Mg substituting for Hf at the 180° domain wall on (100) in ferroelectric orthorhombic (Pca2_1) HfO₂, tetragonal pattern reversed, polar layers in register, charge -2, defect at (0, 0, 0) in the non-polar parent cell, one defect per 51 Å² of wall, wall moving with O crossing the cation plane by HSE06 on r2SCAN+rVV10 geometries (remark: not checked against measurements; uncorrected for its images' field, which can attract the wall) -> barrier to the wall stepping through the defect in the more favorable direction 0.033 eV, energy barrier for the domain wall to step through the defect in the harder direction 0.534 eV, overall energy barrier for the domain wall to pass the defect, easier direction 0.453 eV, overall barrier to wall passage through the defect, higher-barrier direction 0.534 eV